{"compound": "amorphous SiO₂ surface bearing 4.1 OH groups per nm²", "system": "reaction O-H* + InMe3 → O-InMe2* + CH4 (InMe3 = trimethylindium) at a full inhibitor layer of (dimethylamino)trimethylsilane (bound by SiMe3(NMe2) + H* → SiC3H9* + C2H7N; 2.8 per nm²), 1.45 nm² cell, gas at 10 Pa", "method": "transition-state theory on HSE06-D3(BJ)//r²SCAN+rVV10", "remark": "not checked against measurements; one patch of a glass that a learned potential made; the slab has a lower form; with estimated vibrations", "Arrhenius activation energy of the reaction from the adsorbed state (250 °C) [eV]": 1.34, "log10 of the rate constant of the reaction from the adsorbed state in s⁻¹ (250 °C)": -3.4, "log10 of the reverse rate constant in s⁻¹ (250 °C)": -4.5, "log10 of the reaction probability per collision (250 °C)": -15.0}
{"compound": "amorphous Si3N4 with 4.3 NH2 and 4.3 NH per nm²", "system": "reaction N-H* + MoO2Cl2 → N-MoO2Cl* + HCl at a full inhibitor layer of trichloro(propyl)silane (bound by Si(nPr)Cl3 + H* → SiC3H7Cl2* + HCl; 2.6 per nm²), 1.16 nm² cell, gas at 10 Pa", "method": "transition-state theory on HSE06-D3(BJ)//r²SCAN+rVV10", "remark": "not checked against measurements; from a constrained structure, not a true saddle; its edge-sharing tetrahedra may be unusually reactive; one patch of a glass that a learned potential made; the products lie above the transition state; the slab has a lower form; with estimated vibrations", "Arrhenius activation energy of the reaction from the adsorbed state (400 °C) [eV]": 0.85, "log10 of the rate constant of the reaction from the adsorbed state in s⁻¹ (400 °C)": 6.0, "log10 of the reaction probability per collision (400 °C)": -6.6}
{"compound": "amorphous Ta₂O₅ surface bearing 4.7 OH groups per nm²", "system": "reaction O-H* + MoCl5 → O-MoCl4* + HCl at a full inhibitor layer of bis(dimethylamino)dimethylsilane (bound by SiMe2(NMe2)2 + H* → SiC4H12N* + C2H7N; 3.1 per nm²), less one molecule per cell,, 1.27 nm² cell, gas at 10 Pa", "method": "transition-state theory on rev-vdW-DF2//r²SCAN+rVV10", "remark": "not checked against measurements; an unconfirmed saddle; one patch of a glass that a learned potential made; other bonds change too; the adsorbed precursor is ionized, so this holds only at about one per cell; the slab has a lower form; with estimated vibrations", "Arrhenius activation energy of the reaction from the adsorbed state (400 °C) [eV]": 0.33, "log10 of the rate constant of the reaction from the adsorbed state in s⁻¹ (400 °C)": 8.9}
{"compound": "(3 NH₂ + 1 NH₃) per 4 top Al atoms on AlN(0001)", "system": "reaction N-H* + HfI4 → N-HfI3* + HI, 1.00 nm² cell, gas at 10 Pa", "method": "transition-state theory on r²SCAN+rVV10", "remark": "this method missed its lab check on sticking probabilities; the polar slab has an unscreened field", "Arrhenius activation energy of the reaction from the adsorbed state (250 °C) [eV]": 0.39, "log10 of the prefactor of the reaction from the adsorbed state in s⁻¹ (250 °C)": 12.7, "log10 of the rate constant of the reaction from the adsorbed state in s⁻¹ (250 °C)": 9.0, "log10 of the reaction probability per collision (250 °C)": 0.0}
{"compound": "bare Ru(0001)", "system": "reaction Ru(acac)2(CO)2 → Ru(acac)2(CO)* + CO* (Ru(acac)2(CO)2 = bis(acetylacetonato)dicarbonylruthenium) at a full inhibitor layer of (dimethylamino)trimethylsilane (bound by SiMe3(NMe2) → SiC5H14N* + ½ H2; 1.9 per nm²), 1.57 nm² cell, gas at 10 Pa", "method": "transition-state theory on rev-vdW-DF2//r²SCAN+rVV10", "remark": "not checked against measurements; a lower path may exist; from a constrained structure, not a true saddle; the inhibitors move aside, over an unknown barrier; the top may be a constrained point on the way into the layer; with estimated vibrations", "Arrhenius activation energy of the reaction from the adsorbed state (250 °C) [eV]": 1.28, "log10 of the rate constant of the reaction from the adsorbed state in s⁻¹ (250 °C)": 1.4, "log10 of the reverse rate constant in s⁻¹ (250 °C)": 0.9, "log10 of the forward rate per site in s⁻¹, ignoring the reverse reaction (250 °C)": -5.9}
{"compound": "clean Cu(111)", "system": "reaction HfCl4 → HfCl3* + Cl* at a full inhibitor layer of benzotriazole (bound by benzotriazole → C6H4N3* + ½ H2; 4.7 per nm²), 1.48 nm² cell, gas at 10 Pa", "method": "transition-state theory on optB88-vdW//r²SCAN+rVV10", "remark": "not checked against measurements; from a constrained structure, not a true saddle; with estimated vibrations", "Arrhenius activation energy of the reaction from the adsorbed state (250 °C) [eV]": 2.61, "log10 of the rate constant of the reaction from the adsorbed state in s⁻¹ (250 °C)": -12.4, "log10 of the reverse rate constant in s⁻¹ (250 °C)": 12.3, "log10 of the forward rate per site in s⁻¹, ignoring the reverse reaction (250 °C)": -21.6}
{"compound": "hydroxylated monoclinic ZrO2(-111), with 4.5 bridging OH per nm²", "system": "reaction Ru(tmm)(CO)3 → Ru(tmm)(CO)2* + CO (Ru(tmm)(CO)3 = tricarbonyl(trimethylenemethane)ruthenium) at a full inhibitor layer of bis(dimethylamino)dimethylsilane (bound by SiMe2(NMe2)2 + H* → SiC4H12N* + C2H7N; 2.3 per nm²), less one molecule per cell,, 1.33 nm² cell, gas at 10 Pa", "method": "transition-state theory on r²SCAN+rVV10", "remark": "not checked against measurements; an unconfirmed saddle; with estimated vibrations", "Arrhenius activation energy of the reaction from the adsorbed state (250 °C) [eV]": 1.64, "log10 of the prefactor of the reaction from the adsorbed state in s⁻¹ (250 °C)": 13.1, "log10 of the rate constant of the reaction from the adsorbed state in s⁻¹ (250 °C)": -2.7, "log10 of the reverse rate constant in s⁻¹ (250 °C)": 8.6, "log10 of the reaction probability per collision (250 °C)": -10.5}
{"compound": "bare Mo(110)", "system": "reaction Mo(CO)6 → Mo(CO)5* + CO* at a full inhibitor layer of hexafluoroacetylacetone (enol) (bound by Hhfac → C5HO2F6* + ½ H2; 2.6 per nm²), 1.54 nm² cell, gas at 10 Pa", "method": "transition-state theory on optB88-vdW//r²SCAN+rVV10", "remark": "not checked against measurements; from a constrained structure, not a true saddle; the inhibitors move aside, over an unknown barrier; the top may be a constrained point on the way into the layer; with estimated vibrations", "Arrhenius activation energy of the reaction from the adsorbed state (250 °C) [eV]": 3.97, "log10 of the rate constant of the reaction from the adsorbed state in s⁻¹ (250 °C)": -27.4, "log10 of the reverse rate constant in s⁻¹ (250 °C)": -4.9, "log10 of the reaction probability per collision (250 °C)": -39.6}
{"compound": "Si(100)-(2×1), with one H on each dimer atom", "system": "reaction Si-H* + Si(nPr)(OMe)3 → Si-OMe* + SiH(nPr)(OMe)2 (Si(nPr)(OMe)3 = trimethoxy(propyl)silane), 1.18 nm² cell, gas at 10 Pa", "method": "transition-state theory on rev-vdW-DF2//r²SCAN+rVV10", "remark": "this method missed its lab check on sticking probabilities", "Arrhenius activation energy of the reaction from the adsorbed state (250 °C) [eV]": 1.25, "log10 of the rate constant of the reaction from the adsorbed state in s⁻¹ (250 °C)": -2.5, "log10 of the reverse rate constant in s⁻¹ (250 °C)": 1.5, "log10 of the reaction probability per collision (250 °C)": -16.5}
{"compound": "clean W(110)", "system": "reaction Zr(NMe2)4 → C8H23N4Zr* + H* (by C-H scission; Zr(NMe2)4 = tetrakis(dimethylamido)zirconium) at a full inhibitor layer of (dimethylamino)trimethylsilane (bound by SiMe3(NMe2) → SiC5H14N* + ½ H2; 2.0 per nm²), 1.48 nm² cell, gas at 10 Pa", "method": "transition-state theory on optB88-vdW//r²SCAN+rVV10", "remark": "not checked against measurements; an unconfirmed saddle; the inhibitors move aside, over an unknown barrier; with estimated vibrations", "Arrhenius activation energy of the reaction from the adsorbed state (250 °C) [eV]": 0.78, "log10 of the rate constant of the reaction from the adsorbed state in s⁻¹ (250 °C)": 0.4, "log10 of the reaction probability per collision (250 °C)": -11.0}
{"compound": "unpassivated, adsorbate-free p(2x2) Ge(100) with asymmetric surface dimers", "system": "reaction Ge2H6 → GeH2(GeH3)* + H*, 1.28 nm² cell, gas at 10 Pa", "method": "transition-state theory on r²SCAN+rVV10", "remark": "this method missed its lab check on sticking probabilities; a lower path may exist; with estimated vibrations", "Arrhenius activation energy of the reaction from the adsorbed state (250 °C) [eV]": 0.46, "log10 of the prefactor of the reaction from the adsorbed state in s⁻¹ (250 °C)": 14.2, "log10 of the rate constant of the reaction from the adsorbed state in s⁻¹ (250 °C)": 9.7, "log10 of the reverse rate constant in s⁻¹ (250 °C)": -1.6, "log10 of the forward rate per site in s⁻¹, ignoring the reverse reaction (250 °C)": 3.1}
{"compound": "amorphous HfO₂ surface bearing 6.7 OH groups per nm²", "system": "reaction O-H* + SiMe3(NHSiMe3) → O-SiMe3* + SiMe3(NH2) (SiMe3(NHSiMe3) = hexamethyldisilazane), 1.19 nm² cell, gas at 10 Pa", "method": "transition-state theory on r²SCAN+rVV10", "remark": "this method missed its lab check on sticking probabilities; a lower path may exist; one patch of a glass that a learned potential made", "Arrhenius activation energy of the reaction from the adsorbed state (250 °C) [eV]": 1.04, "log10 of the prefactor of the reaction from the adsorbed state in s⁻¹ (250 °C)": 11.5, "log10 of the rate constant of the reaction from the adsorbed state in s⁻¹ (250 °C)": 1.5, "log10 of the reverse rate constant in s⁻¹ (250 °C)": -2.3, "log10 of the reaction probability per collision (250 °C)": -7.8}